zinc-blende aluminium antimonide, H interstitial, q = -1, defect density 1×10²⁰ cm⁻³, without phonon-carrier scattering by r2SCAN + T-matrix and Boltzmann transport (remark: this method missed its lab check on dopants that give free carriers; the defect's scattering is probably a little low) → mean phonon scattering rate at 0.5 THz due solely to defect-induced IFC changes 0.046 ns⁻¹, mean phonon scattering rate at 1 THz due solely to defect-induced IFC changes 0.91 ns⁻¹, mean phonon scattering rate at 1.5 THz due solely to defect-induced IFC changes 18 ns⁻¹, mean phonon scattering rate at 2 THz due solely to defect-induced IFC changes 51 ns⁻¹, mean phonon scattering rate at 3 THz due solely to defect-induced IFC changes 55 ns⁻¹
Cu(100) + 1.0 O/nm² (adsorbed on the bare surface), removal of one surface atom as Cu(g), surface unit cell of 1.01 nm² by rev-vdW-DF2//r2SCAN+rVV10 (remark: not checked against measurements; an upper bound) → ΔE_removal at the most favorable site found, with any ligands drawn from the surface 4.11 eV
oxygen-vacancy–nitrogen complex near the interface of an amorphous Al₂O₃ film on amorphous InGaZnO₄, 6.4 Å into the a-InGaZnO₄ from interface 1 by HSE06 (remark: one site in one model; the passivant doesn't stay bonded at the defect; this method missed its lab check) → isotropic 14N hyperfine splitting constant of the atom bearing the most spin density, in the +4 charge state 14.5 MHz
H-terminated Si(001)-(2×1), reaction GeH2(g) + H* → GeH3* (insertion in a surface bond) at a surface Ge atom next to Ge, surface cell area 2.36 nm² by rev-vdW-DF2//r2SCAN+rVV10 (remark: not checked against measurements) → adsorption energy before reaction (negative if bound) -0.99 eV, overall reaction energy, from the separated reactants to the product -2.12 eV
one added water molecule (whole or as two hydroxyls) in amorphous InGaZnO4 of low density (5.24 g/cm³), at a site beside a void where it rests at charge 0 as two hydroxyls, with O bonded to In at 2.06 Å, In at 2.09 Å, and O bonded to Zn at 2.02 Å, In at 2.33 Å, In at 2.38 Å by HSE06 (relaxed in HSE06) (remark: a learned potential made the glass; not checked against measurements, and a related check on crystals missed; one site in one model) → energy of the dissociated state (two OH groups) relative to the molecular state -0.44 eV
hydroxylated monoclinic ZrO2(-111), with 4.5 bridging OH per nm², full inhibitor layer of acetylacetone (enol) (bound by Hacac + OH* → C5H7O2* + H2O), 1.33 nm² cell, 3.0 molecules per nm² by r2SCAN+rVV10 → largest pinhole diameter after desorption of the least strongly bound molecule 3.7 angstrom, fraction of the surface shadowed by the molecules' van der Waals spheres 0.89, largest opening diameter 1.4 angstrom, mean height of the topmost atoms of the molecules above the surface 4.0 angstrom
fcc Rh(111) junction with an Si areal density of 7.1 × 10¹⁸ m⁻² between the two Rh leads, lower layer first, close-packed directions parallel, aligned electrodes by RPBE (remark: the same calculation in r2SCAN missed its lab check; an idealized interface; the parted faces rebuild) → minimum work of separation 3.19 J/m²
amorphous In-Ga-Zn-O (In:Ga:Zn = 1:1:2), O atom (bonded to 2 In and 2 Zn; 3.53 Å from the defect) at an O vacancy holding one H (charge +1; as H on metal; the missing O was bonded to 2 In and 2 Zn; nearest metals Zn at 1.8 Å, In at 2.1 Å, In at 2.3 Å, Zn at 2.5 Å and In at 3.1 Å) by r2SCAN (remark: not checked against measurements; a learned potential made the glass; without the cell's charged background, about 0.2 eV higher per unit of positive charge; with the core hole its sign may differ) → initial-state ΔBE(O 1s) vs. the O mean in the defect-free film -0.40 eV, initial-state O 1s core-level binding energy shift relative to the same atom in the defect-free structure 0.02 eV
Si(100)-(2×1), with one Cl on each dimer atom versus amorphous SiO2 with 4.1 OH per nm², initial uptake of SiH3Cl with no inhibitor, precursor at 10 Pa by transition-state theory on HSE06-D3(BJ)//r2SCAN+rVV10 (no better than guessing on published processes) (remark: r2SCAN+rVV10 missed its lab check on sticking probabilities; first steps on ideal surfaces, not a film's selectivity; one patch of a glass that a learned potential made; the limits are for a further step that takes 1 s or no time; the slab has a lower form; this approach missed its lab check on selectivity) → log10(uptake rate on Cl-terminated Si / uptake rate on SiO₂) at 400 °C (lower bound) -20.7, log10(uptake rate on Cl-terminated Si / uptake rate on SiO₂) at 500 °C (lower bound) -19.8, log10(uptake rate on Cl-terminated Si / uptake rate on SiO₂) at 600 °C (lower bound) -19.0, upper limit of the log10 uptake rate ratio, Cl-terminated Si vs. SiO₂, at 400 °C -5.1, upper limit of the log10 uptake rate ratio, Cl-terminated Si vs. SiO₂, at 500 °C -4.4, upper limit of the log10 uptake rate ratio, Cl-terminated Si vs. SiO₂, at 600 °C -3.9
amorphous In-Ga-Zn-O (In:Ga:Zn = 4:2:3), O atom (neighbours Ga at 1.88 Å (which has 4 O), In at 2.05 Å (5 O), In at 2.06 Å (5 O); 2.43 Å from the defect) at an O vacancy (charge 0; the missing O was bonded to 3 In and 1 Zn; nearest metals Zn at 1.8 Å, In at 2.1 Å, In at 2.6 Å, In at 2.7 Å and Ga at 3.1 Å) by HSE06 ΔSCF on r2SCAN geometries (remark: not checked against measurements; a learned potential made the glass) → ΔBE(O 1s) relative to the O mean in the defect-free film -0.02 eV
native copper oxide modeled as Cu₂O(100) with 5.6 bridging OH nm⁻², Hf(NO3)4 adsorbed, 10 Pa gas pressure, 1.43 nm² cell by transition-state theory on optB88-vdW//r2SCAN+rVV10 (remark: not checked against measurements) → log10 θ_mol,eq (fractional, non-reactive) at 250 °C -0.4
β-ZrF4(100) with one added ZrF4 unit, reaction Zr* + F* + Al(CH3)3(g) → Zr(CH3)* + AlF(CH3)2(g) at the added Zr atom (originally bonded to 6 F), 1.54 nm² cell by rev-vdW-DF2//r2SCAN+rVV10 (remark: not checked against measurements) → reaction energy of the ligand's uptake 0.26 eV